We ran PW6B95-D3(BJ)//ωB97X-D3(BJ) on the gas-phase conversion of PtClF(CO)₂ to PtF₂(CO)₂ via protonolysis by HF with release of HCl (remark: the same calculation in ωB97M-V missed its lab check on activation energies) and found that its enthalpy of activation at 298 K (singlet pathway, from separated reactants) is 84.8 kJ/mol. We ran ωB97M-V//ωB97X-D3(BJ) on gaseous RhH(acac)(SH) (acac: acetylacetonate) and found that its 2S + 1 of the lowest-energy spin state is 1. We ran LAK on r²SCAN geometries on a Ga atom (bonded to 4 O; to 5 O without the defect; 2.61 Å from the defect) at interstitial H (charge -1; as H on metal; nearest metals Ga at 1.5 Å, Ga at 2.6 Å, Ga at 2.8 Å, Ga at 3.1 Å and Zn at 3.1 Å) in amorphous GaZnO_x (Ga/Zn = 2/1) (remark: such values missed their lab check; a learned potential made the glass; usually not the lowest form at this charge; includes a lasting rearrangement of the glass) and found that its ⁷¹Ga quadrupole coupling C_Q (eQV_zz/h) is -17.2 MHz. When the Li interstitial (Liᵢ) in ZnInGaO₄ (indium gallium zinc oxide) (R3m) (ordered model, q = +1, n_def = 1×10²⁰ cm⁻³, without phonon-carrier scattering) is calculated with r²SCAN + T-matrix and Boltzmann transport (remark: this method missed its lab check on dopants that give free carriers; the defect's scattering is probably a little low; the real, disordered material conducts heat much less well), the lattice thermal conductivity along the c axis at 300 K is 15.9 W/m-K. We ran LAK on r²SCAN geometries on an O atom (bonded to 1 In, 1 Ga and 1 Zn; 3.23 Å from the defect) at interstitial H (charge -1; as a hydroxyl; nearest metals Ga at 2.3 Å, Ga at 2.6 Å, Zn at 2.6 Å, Ga at 2.7 Å and In at 2.9 Å) in amorphous mixed oxide of indium, gallium and zinc in the atomic proportions 3:2:1 (remark: such values missed their lab check; a learned potential made the glass; it may ionize in a larger cell; metals trap two of the electrons, and in HSE06 such forms are almost never as stable as charge +1) and found that its ¹⁷O quadrupolar coupling constant C_Q is -3.72 MHz. When a pair made of a Mg atom occupying a Si lattice site and a Si-on-N antisite (MgSi–SiN) in β-silicon nitride (P6₃/m) (charge -1, C1 symmetry, local vibrational mode: the 3rd highest of 6, mostly of atoms other than the defect's Mg) is calculated with r²SCAN (remark: the structure may be metastable in r2SCAN; may lie within the host's longitudinal optical band), the harmonic ¹⁴N → ¹⁵N isotope shift for an N atom 1.92 Å from the defect Mg atom is -26.1 cm-1. We ran HSE on a Tc atom occupying an Al lattice site (TcAl) in alpha-aluminum oxide (charge +3, spin 1/2, about C1 symmetry, nucleus: Al with 6 O at 1.81 to 2.08 Å, 3.61 Å from the atom with the most spin) (remark: the isotropic part lacks core polarization) and found that its ²⁷Al Fermi contact coupling A_iso is 4.78 MHz and its axial part b of the aluminum-27 hyperfine interaction (A∥ = A_iso + 2b) is 1.23 MHz. We ran HSE06 on r²SCAN geometries on an O atom (bonded to 3 In and 1 Zn at 1.89 to 2.32 Å) in amorphous mixed oxide of indium, gallium and zinc in the atomic proportions 3:1:1 (defect-free quenched configuration #6) (remark: such values missed their lab check; a learned potential made the glass) and found that its ¹⁷O quadrupolar coupling constant C_Q is 1.79 MHz. When the etch step (*O)SiF3 + HCl(g) + NH3(g) → *OH + NH3(g) + SiClF3(g) (HCl breaking the last Si-O back bond, with NH3 as the proton's relay; once the site has reacted with 2 HF) on amorphous SiO₂ with a surface OH density of 4.1 nm⁻² (Si site, reactant r(Si-F) = 1.56, 1.57, 1.57 Å and r(Si-O) = 1.60 Å, rupture of the 1.60 Å bond, A_cell = 1.45 nm²) is calculated with rev-vdW-DF2//r²SCAN+rVV10 (remark: r2SCAN+rVV10 missed its lab check on barriers; a barrierless path may exist; a higher saddle may lie on the way; one patch of a glass that a learned potential made; one site of one small amorphous model; the saddle covers only a later part of the step; the surface is metastable, as it has a lower form), the transition-state energy relative to the separated reactants is -0.47 eV. When the aqueous conversion of [Zn(C6H6NO6)(H2O)2]⁻ (distorted octahedral, singlet, ligand bound by 1 amine N and 3 carboxyl O) to [Zn(C6H6NO6)(H2O)]⁻ (trigonal bipyramidal, singlet, ligand bound by 1 amine N and 3 carboxyl O) (balanced by liquid water; ligand, in any protonation state: nitrilotriacetate) is calculated with ωB97M-V/SMD//B3LYP-D4 with no outer waters (remark: not checked against measurements), the ΔG⦵ at 25 °C is -10.5 kJ/mol. When an In atom (bonded to 5 O; 3.35 Å from the defect) at an O vacancy with one H 3.7 Å away (charge -1; as H on metal; the missing O was bonded to 1 In and 2 Ga; the metals nearest to the vacant site are In at 1.5 Å, In at 2.0 Å, In at 2.4 Å, In at 3.3 Å and Ga at 3.3 Å) in amorphous InGaO_x (In/Ga = 1/1) is calculated with HSE06 on r²SCAN geometries (remark: such values missed their lab check, which had only other elements; a learned potential made the glass; it may ionize in a larger cell; metals trap two of the electrons, and in HSE06 such forms are almost never as stable as charge +1), the ¹¹⁵In quadrupolar coupling constant C_Q is -103 MHz. When the reaction 3/2 ScCp2Cl(g) + SiH4(g) → ScSi(s) + 1/2 ScCl3(g) + 3 CpH(g) + 1/2 H2(g) is calculated with optB88-vdW//rev-vdW-DF2 (remark: this method missed its lab check, putting depositions too far uphill), the ΔE_rxn (electronic) is 2.62 eV, the free energy change of the reaction at 200 °C, 1 bar of each gas is 1.57 eV, the free energy change of the reaction at 300 °C, 1 bar of each gas is 1.34 eV and the free energy change of the reaction at 400 °C, 1 bar of each gas is 1.12 eV. When a pair made of a F atom occupying an O lattice site and the O vacancy (FO–VO) in bixbyite yttria (charge 0, spin 1/2, about C1 symmetry, nucleus: O with 4 Y at 2.22 to 2.32 Å, 4.41 Å from the atom with the most spin) is calculated with r²SCAN on HSE06 geometries, the ¹⁷O NQCC is -0.86 MHz and the Voronoi atomic spin population ρ is 0.037 electrons. We ran r²SCAN+rVV10 on one Mo atom on free-standing monolayer h-BN with a four-atom hole (one N and its three neighbours) whose 6 rim atoms each carry one H (at the transition state for passing through) and found that its closest Mo–H distance is 2.08 Å. When a Cr atom occupying a Mg lattice site (CrMg) in MgO (magnesia) (charge 0, spin 2, about D4h symmetry, nucleus: Cr with 6 O at 2.07 to 2.20 Å, part of the defect and with the most spin) is calculated with HSE (remark: not checked against measurements), the ⁵³Cr quadrupole coupling constant is -34.5 MHz and the η_EFG is 0.00. When W at the Σ5 (001) twist grain boundary in fcc Ir (one solute atom per 0.74 nm²) is calculated with RPBE (remark: the same calculation in r2SCAN missed its lab check), the E_seg,min (from a bulk Ir substitutional site, negative if bound) is -0.19 eV. We ran HSE on a pair made of a S atom occupying a C lattice site and the F interstitial (S_C–Fᵢ) in 4H-silicon carbide (lowest-energy configuration for each charge state) (remark: not checked against measurements) and found that its lowest principal value of the elastic dipole tensor for q = -1, EF = E_VBM (positive = expansive) is 23.9 eV, its intermediate principal component of the defect elastic dipole in charge state -1, Fermi energy at the valence-band maximum, positive for a defect that expands the host is 26.8 eV and its elastic dipole tensor, max. principal value (q = -1, EF at VBM, > 0 for expansion) is 28.7 eV. When the reaction Hf-O + NH3 → Hf-NH2 + H-O of one molecule with one Hf-O bond in amorphous HfAl2O5 (at one 2.07 Å bond picked as typical, with the attacked Hf bonded to 7 O, and the leaving O to 1 Al and 2 Hf at angles of 109° and 114° to the bond) is calculated with r²SCAN+rVV10 (remark: a learned potential made the glass; other bonds change too; the molecule splits at another bond first; the attacked bond doesn't fully break), the zero-point contribution to the energy of reaction (referenced to the isolated molecule and pristine glass) is 0.11 eV. We ran r²SCAN on La on Ta's site in amorphous TaB2 (mean over sites) (remark: a learned potential made the glass) and found that its QB(La) is 1.24 e, its volume of the Bader basin of La is 16.4 Å³, its μ(La) is 0 μ_B and its shortest interatomic distance from La is 2.45 Å. We ran GGA-PBEsol on a pair made of the C interstitial and the Ti vacancy (Cᵢ–V_Ti) in Ti₅Si₃ (pentatitanium trisilicide) (P6₃/mcm) (V_Ti on Wyckoff 6g) (remark: not checked against measurements; a lower pair with a displaced host atom isn't counted; probably only metastable against splitting into two defects) and found that its formation energy above that of the most favorable C site, at the Ti-rich extreme where the formation energy of a native defect falls to zero is 4.92 eV, its formation energy above that of the most favorable C site, at the Si-rich extreme where the formation energy of a native defect falls to zero is 3.50 eV and its relative formation energy of C (most stable site = 0) at chemical potentials midway between the two limits is 4.21 eV. We ran RPBE ΔSCF on r²SCAN+rVV10 geometries on an O atom (bonded to C and Si) of intact adsorbed SiMe(OMe)3 on uncovered (111) face of copper (1.14 nm⁻² coverage) (remark: its lab check passed, but had no case like this; the hole is probably overscreened in this small cell; a charge-transfer final state, so the main line may lie higher) and found that its O 1s BE (vs. EF, one-point calibration to experiment) is 533.26 eV. When an O atom (of a hydroxyl; neighbours Ga at 1.91 Å (which has 5 O), Zn at 2.07 Å (5 O); H at 0.971 Å; 0.97 Å from the defect) at interstitial H (charge +1; as a hydroxyl; nearest metals Ga at 2.3 Å, Ga at 2.4 Å, Zn at 2.5 Å, Zn at 2.9 Å and Ga at 3.1 Å) in amorphous In-Ga-Zn oxide (In:Ga:Zn = 1:3:2) (1 eV broadening, energy scale calibrated to ZnO's measured peak) is calculated with r²SCAN with half a core hole (remark: not checked against measurements; a learned potential made the glass; includes a lasting rearrangement of the glass), the O K-edge absorption cross section at the 1st of 3 peaks is 1.31 Mb, the O K-edge absorption cross section at the 2nd of 3 peaks is 1.06 Mb and the O K-edge absorption cross section at the 3rd of 3 peaks is 1.13 Mb. When the reaction Cd(C2H5)* + F* → Cd vacancy + CdF(C2H5)(g) at a top Cd atom (originally bonded to 7 F) on (111) CdF₂ surface (cell area 1.50 nm²) is calculated with HSE06-D3(BJ)//r²SCAN+rVV10 (remark: not checked against measurements; a state may be metastable), the E_des of the etch product is 2.71 eV. When the aqueous oxidation of the Ge-Si bond of GeH3-SiH3 (a cluster model of SiGe) by ClO⁻ (3 further explicit waters, etchant at 1 mol/L, one-step oxidation) is calculated with r²SCAN-D4/SMD//B3LYP-D4 (remark: this method missed its lab check; only the oxidant's O transfer was searched, and its Cl transfer may be much faster; ωB97M-V's barriers for Ge and SiGe are far above those from measured etch rates), the largest free energy barrier at 25 °C measured from the reactants or any preceding minimum is 31.8 kJ/mol and the log10 of the Eyring rate constant per bond (s⁻¹) at 25 °C and 1 M etchant is 7.2. When the reaction Ru(CH2CHCHCH2)(PhEt)* → Ru(CH2CHCHCH)(PhEt)* + H* on Ru(0001) (PhEt: ethylbenzene) is calculated with harmonic transition-state theory on rev-vdW-DF2 (remark: this method missed its lab check on barriers), the log10 kb (s⁻¹ per site, unit coverages) at 300 °C is 3.1. We ran HSE06 on r²SCAN geometries on MgZnO2 (Pmc21) with Sb on 12.5% of the Zn sites (2.6×10²¹ cm⁻³) (ordered alloy, periodic array of neutral dopants, at the undoped r2SCAN lattice, site symmetry m, no spin-orbit coupling) (remark: not checked against measurements; the host is distorted throughout the cell; another form is close in energy, and other methods may prefer it) and found that its net magnetic moment per dopant is 1 μ_B, its spin magnetic moment at the Sb site is 0.39 μ_B and its spin moment on the atoms adjacent to Sb is 0.21 μ_B. We ran harmonic transition-state theory on RPBE//rev-vdW-DF2 on Cl–H bond scission in adsorbed HCl on Mo(321) with a Cl precoverage of 7.2 × 10^14 cm⁻² (A = 1.11 nm²) (remark: the saddle has no imaginary mode on a rigid slab; the saddle is mainly another motion than the bond's breaking; the reactant is unbound in this method, so this means little) and found that its log10(kf/s⁻¹) at 200 °C is 10.7, its log10(kf/s⁻¹) at 300 °C is 10.9 and its log10(kf/s⁻¹) at 400 °C is 11.1. When the reaction O-GaEt2* + OH → O-GaEt(OH)* + Et (ligand's substitution by a radical; following O-H* + GaEt3 → O-GaEt2* + C2H6; the grafted Ga is bonded to one O and one OH of the surface) on hydroxylated β-Ga2O3(010), with 5.8 terminal OH and 5.8 bridging OH per nm² (1.37 nm² cell) is calculated with RPBE//r²SCAN+rVV10 (remark: not checked against measurements), the reaction energy after desorption of the gaseous product, relative to the separated reactants is -2.20 eV, the reaction energy at the most stable site found, from separated reactants to separated products is -2.67 eV, the reaction energy from separated reactants to adsorbed products, before desorption is -2.06 eV and the E_des of the gaseous product is -0.14 eV. When a Na atom occupying a Ba lattice site (NaBa) in rhombohedral BTO is calculated with r²SCAN with HSE06 band edges (remark: the host's gap is unsure; the carriers probably lie mostly on the host's atoms; this method missed its lab check), the trap level Et − Ev (+1/−1) is 0.65 eV and the trap depth Ec − Et (+1/−1) is 3.31 eV. When a pair made of a Mg atom occupying a Hf lattice site and the O vacancy (MgHf–VO) in HfO₂ (hafnia) (Pca2₁) (charge +1, spin 1/2, on the O site with 3 Hf at a mean 2.10 Å, about C1 symmetry, nucleus: Mg with 6 O at 2.05 to 2.27 Å, part of the defect, 2.24 Å from the atom with the most spin) is calculated with DD-PBE0 on HSE06 geometries (remark: this charge is never the stable one; the electron may be partly the host's own; the isotropic part lacks core polarization), the isotropic part of the ²⁵Mg hyperfine tensor is 1.57 MHz and the axial component b of the ²⁵Mg hyperfine tensor (A∥ = A_iso + 2b) is -0.27 MHz. We ran HSE06 on r²SCAN geometries on an O atom (bonded to 1 In and 2 Ga at 1.85 to 2.06 Å) in amorphous InGaO_x (In/Ga = 1/2) (defect-free quenched configuration #5) (remark: such values missed their lab check; a learned potential made the glass) and found that its ¹⁷O quadrupolar coupling constant C_Q is 6.96 MHz. When Er on Al's site in In3AlAs4 (P-43m) (an ordered alloy) is calculated with HSE, the distance between Er and its nearest neighbor As in the 0 charge state is 2.75 Å and the off-center distance of the Er dopant, charge state 0 is 0.02 Å.